First-principles data

Ni37Os2O40 [P1]
functional: r2SCAN+U
ΔHf: -1.2 eV atom⁻¹

Ti4Ta3GaAlC6 [P2/m]
functional: r2SCAN
volume per atom: 12 Å^3/atom

TlPbCl3 [Pnma]
functional: r2SCAN
ΔHf: -1.3 eV atom⁻¹

Mg2SeS [P-4m2]
functional: a fit to the RPA's screening (on r2SCAN's bands)
range-separation parameter μ: 1.16 Å⁻¹